DFT results

We ran PET-OMat-S (machine-learned potential) on Sc2RuCo(110) (space group Fm-3m) (t_film = 4.4 Å) and found that its surface energy is 1.59 J m⁻². We ran GGA-PBEsol on Cs3H2F(110) (space group I4/mmm) (t_film = 6.1 Å) and found that its surface energy is 0.10 J m⁻². When Ag2ZnIn(100) (space group I4/mmm) (t_film = 4.1 Å) is calculated with r2SCAN+SOC (remark: doubtful: it includes the strain energy of another functional's geometry), the surface energy is 0.78 J m⁻². We ran PET-MAD-S 1.6 (machine-learned potential) on AuZn5(010) (space group P21/m) (t_film = 4.0 Å) (remark: doubtful) and found that its surface energy is 1.00 J m⁻². We ran GAM on the (110) surface of Hf3Mn2Ir (space group P4/mmm) (8.9 Å film) (remark: doubtful: it includes the strain energy of another functional's geometry) and found that its surface energy is 2.03 J m⁻². When WCr(110) (space group Pm-3m) (t_film = 10.6 Å) is calculated with GGA-PBEsol, the surface energy is 3.55 J m⁻². When Ca2NiC2(010) (space group P-3m1) (t_film = 6.6 Å) is calculated with GGA-PBEsol, the surface energy is 0.76 J m⁻². We ran HSE on BaZnIn(010) (space group C2/m) (t_film = 10.0 Å) (remark: doubtful: it includes the strain energy of another functional's geometry) and found that its surface energy is 0.55 J m⁻².